HSE06 hybrid DFT run on (001) TaIr surface (Pmma), film thickness 9.6 Å finished: calculated energy gap = 0.00 eV
LMBJ run on GaSO3H (P-1) finished: calculated energy gap = 6.66 eV
GW (G0W0 from r2SCAN) run on Ba2Si (Pnma) finished: calculated energy gap = 0.26 eV
r2SCAN+SOC run on In2CuAu3Sn3 (P3m1) finished: calculated energy gap = 0.00 eV